Calculated properties

| Formula | Symmetry | Functional | Remark | ΔHf [eV per atom] |
|---|---|---|---|---|
| AgMgInSe3 | Cm | DFT-LDA | doubtful: it includes the strain energy of another functional's geometry | -0.6 |
| AgIn2PSe2 | I-4m2, tetragonal | PET-OMat-S (machine-learned potential) | - | -0.4 |
| SbTlF6 | R-3, rhombohedral | GGA-PBEsol | - | -2.2 |
| Ge2SiC | P3m1, trigonal | vdW-DF-cx | doubtful: it includes the strain energy of another functional's geometry | 0.4 |
| RhPt4Au4 | I4/mmm, tetragonal | HSE | - | 0.1 |
| CaIrRh | Imma, orthorhombic | GGA-PBEsol | - | -0.4 |
| Ta4AuC2P | P-6m2, hexagonal | r²SCAN+SOC | - | -0.7 |
| YAgSe2 | P3m1, trigonal | DFT-LDA | doubtful: it includes the strain energy of another functional's geometry | -1.2 |
| SnGe3S4 | P3m1, trigonal | PET-OMat-S (machine-learned potential) | doubtful: it includes the strain energy of another functional's geometry | -0.2 |
| BaSr3Sn2S8 | C2, monoclinic | MACE-MPA-0 (machine-learned potential) | - | -1.4 |
| Ti2NbAlC2 | P3m1, trigonal | GGA-PBEsol | - | -0.8 |
| SrMgSn3 | I-4m2, tetragonal | revTPSS | - | -0.4 |
| Na2SrSnCl6 | R3, rhombohedral | DFT-LDA | - | -1.9 |
| Sc4RuIr3 | I4/mmm, tetragonal | GGA-PBEsol | - | -0.9 |
| Ta2NbPtS8 | Pmm2 | r²SCAN+rVV10 | - | -1.0 |
| TiGeSi2O8 | Immm, orthorhombic | GGA-PBEsol | - | -2.5 |